formula & space group & case & functional & remark & result \\
\hline
C$_{4}$Si$_{4}$SnTa & P3m1 & - & hybrid DFT (HSE06) & - & density of states within about 0.2 eV of the Fermi energy 0.262 states/eV per atom \\
Ca-Zr-Zn-Ga compound CaZrZnGa & F$\bar{4}$3m & - & DFT (LDA) & - & density of states within about 0.2 eV of the Fermi energy 0.765 states/eV per atom; average v$_{F}$ 3.278 10⁵ m/s \\
Ca-Au-Ag-Zn compound CaAu$_{2}$AgZn$_{2}$ & P$\bar{3}$m1 & - & DFT (PBEsol) & - & density of states within about 0.2 eV of the Fermi energy 0.327 states/eV per atom; intraband plasma frequency ω$_{p}$ (isotropic average) 6.235 eV; basal-plane Drude plasma energy ħω_p 6.804 eV; c-axis Drude plasma frequency 4.902 eV; direction-averaged ρλ 12.19 10⁻¹⁶ Ω m²; ρλ figure of merit for basal-plane transport 10.31 10⁻¹⁶ Ω m² \\
Ta-Au compound TaAu$_{3}$ & P$\bar{6}$m2 & - & MS2 & - & density of states within about 0.2 eV of the Fermi energy 0.438 states/eV per atom; average v$_{F}$ 6.360 10⁵ m/s \\
Al$_{3}$AsInN$_{3}$ & R3m & - & HSE12s+SOC & - & density of states within about 0.2 eV of the Fermi energy 0.071 states/eV per atom \\
Pd-Ag compound PdAg$_{3}$ & P6$_{3}$/mmc & - & DFT (r2SCAN) & - & density of states within about 0.2 eV of the Fermi energy 0.262 states/eV per atom; E − E(Pm$\bar{3}$m) 6.06 meV atom⁻¹ \\
Fe-Au compound FeAu$_{5}$ & Cmmm & - & DFT (PBEsol) & - & density of states within about 0.2 eV of the Fermi energy 0.856 states/eV per atom; spin polarisation near the Fermi level -66.84 %; highest spin moment of any atom 3.153 μB \\
RhPt5 & Cmmm & +1.5% biaxial strain in the (010) plane & DFT (PBEsol) & - & density of states within about 0.2 eV of the Fermi energy 1.852 states/eV per atom; E$_{strain}$ 6.246 meV atom⁻¹; average in-plane normal stress (+ tensile, − compressive) 4.253 GPa \\
NbPt2Cu & P4/mmm & - & DFT (r2SCAN) & - & density of states within about 0.2 eV of the Fermi energy 1.136 states/eV per atom; average v$_{F}$ 2.952 10⁵ m/s; intraband plasma frequency ω$_{p}$ (isotropic average) 5.081 eV; basal-plane Drude plasma energy ħω_p 4.540 eV; c-axis Drude plasma frequency 6.019 eV; direction-averaged ρλ 7.296 10⁻¹⁶ Ω m² \\
sodium platinum phosphide (Na$_{2}$PtP$_{2}$) & Cmcm & - & DFT (LDA) & - & density of states within about 0.2 eV of the Fermi energy 0.170 states/eV per atom \\
Nb-Ru-Co compound NbRuCo$_{2}$ & P4/mmm & - & DFT (LDA) & - & density of states within about 0.2 eV of the Fermi energy 1.020 states/eV per atom; average v$_{F}$ 3.392 10⁵ m/s \\
GePdSe$_{4}$ & P2/m & - & LDA (VWN) & - & density of states within about 0.2 eV of the Fermi energy 0.234 states/eV per atom \\
TiAuZnIn & F-43m & - & DFT (r2SCAN) & - & density of states within about 0.2 eV of the Fermi energy 0.726 states/eV per atom; average v$_{F}$ 2.703 10⁵ m/s; intraband plasma frequency ω$_{p}$ (isotropic average) 3.594 eV; direction-averaged ρλ 14.71 10⁻¹⁶ Ω m² \\
Mg-Ga compound Mg$_{2}$Ga & P4/nmm & - & WC & - & density of states within about 0.2 eV of the Fermi energy 0.348 states/eV per atom \\
Y-Al compound YAl$_{2}$ & P6/mmm & - & hybrid DFT (HSE06) & doubtful & density of states within about 0.2 eV of the Fermi energy 0.361 states/eV per atom \\
titanium ruthenium carbide (Ti$_{2}$Ru$_{2}$C$_{3}$) & C2/m & - & HISS & - & density of states within about 0.2 eV of the Fermi energy 0.364 states/eV per atom \\
As$_{3}$Ga$_{3}$NSb & Amm2 & - & DFT (PBEsol) & - & density of states within about 0.2 eV of the Fermi energy 0.336 states/eV per atom \\
Zr4RuCu & Cmmm & - & DFT (PBEsol) & - & density of states within about 0.2 eV of the Fermi energy 0.633 states/eV per atom; Voigt–Reuss–Hill shear modulus 54.38 GPa; modulus of elasticity (Hill average) 144.0 GPa; VRH Poisson's ratio 0.324; v$_{L}$ (polycrystal) 5.147 km/s; polycrystalline transverse sound velocity 2.627 km/s \\
NiP$_{3}$Si$_{2}$ & Imm2 & +1% uniaxial strain along [100] & DFT (PBEsol) & - & density of states within about 0.2 eV of the Fermi energy 0.245 states/eV per atom; E$_{strain}$ 0.771 meV atom⁻¹; uniaxial stress σ (positive in tension) 1.291 GPa \\
Ni-In compound Ni$_{2}$In & Fd$\bar{3}$m & on the lattice of Cu2In & HISS & - & density of states within about 0.2 eV of the Fermi energy 0.643 states/eV per atom; spin polarisation near the Fermi level -39.82 %; highest spin moment of any atom 0.703 μB \\
Ti-Ru-Pd compound Ti$_{4}$RuPd & P4/mmm & -2% biaxial strain in the (001) plane & HISS & doubtful: the average over energy may be far from the value at the Fermi level itself, and can even change the other way & density of states within about 0.2 eV of the Fermi energy 0.558 states/eV per atom \\
La$_{4}$P$_{3}$Se & I4/mmm & - & hybrid DFT (HSE06) & - & density of states within about 0.2 eV of the Fermi energy 0.217 states/eV per atom \\
Nb-Zn compound Nb$_{2}$Zn & I4/mcm & - & hybrid DFT (HSE06) & - & density of states within about 0.2 eV of the Fermi energy 0.581 states/eV per atom \\
Mg-Pd-Sn compound Mg$_{2}$Pd$_{3}$Sn & P$\bar{3}$m1 & - & DFT (PBEsol) & - & density of states within about 0.2 eV of the Fermi energy 0.349 states/eV per atom; Voigt–Reuss–Hill shear modulus 36.43 GPa; modulus of elasticity (Hill average) 99.32 GPa; elastic constant C$_{11}$ 194.0 GPa; elastic constant C$_{12}$ 91.84 GPa; elastic constant C$_{13}$ 74.54 GPa \\
AgGaSSe & C2/m & - & SCAN+rVV10 & - & density of states within about 0.2 eV of the Fermi energy 0.593 states/eV per atom \\
strontium gold silicide (SrAuSi) & I$\bar{4}$m2 & - & r2SCAN+D3(BJ) & - & density of states within about 0.2 eV of the Fermi energy 0.527 states/eV per atom \\
Mg2LaZn2 & I4/mmm & -3% biaxial strain in the (110) plane, other dimensions held & TM & - & density of states within about 0.2 eV of the Fermi energy 0.848 states/eV per atom; E$_{strain}$ 19.12 meV atom⁻¹; average in-plane normal stress (+ tensile, − compressive) -4.598 GPa \\
LaLu$_{2}$NO$_{2}$ & P$\bar{3}$m1 & - & DFT (PBEsol) & - & density of states within about 0.2 eV of the Fermi energy 0.195 states/eV per atom; Voigt–Reuss–Hill shear modulus 116.0 GPa; modulus of elasticity (Hill average) 280.1 GPa; elastic constant C$_{11}$ 318.7 GPa; elastic constant C$_{12}$ 70.79 GPa; elastic constant C$_{13}$ 96.23 GPa \\
A15 Nb3Si & Pm-3n & +2% biaxial strain in the (001) plane & DFT (r2SCAN) & - & density of states within about 0.2 eV of the Fermi energy 1.229 states/eV per atom; E$_{strain}$ 12.41 meV atom⁻¹; average in-plane normal stress (+ tensile, − compressive) 6.188 GPa \\
Ta2CSi & Pmc21 & - & hybrid DFT (HSE06) & - & density of states within about 0.2 eV of the Fermi energy 0.214 states/eV per atom \\
V3Cu2 & I4/mmm & - & hybrid DFT (HSE06) & - & density of states within about 0.2 eV of the Fermi energy 0.510 states/eV per atom \\
LiYCu4 & F-43m & - & hybrid DFT (HSE06) & - & density of states within about 0.2 eV of the Fermi energy 0.560 states/eV per atom \\